Calculated properties

trigonal Ba3 Bi2 O9 Sc1 (space group P-3m1) by r²SCAN → absorption cross section per particle volume (C_abs/V) for a small sphere immersed in water, 400 to 700 nm 7.4 μm²/μm³, absorption cross section per particle volume (C_abs/V) for a small sphere immersed in water, 700 to 1350 nm 3.0 μm²/μm³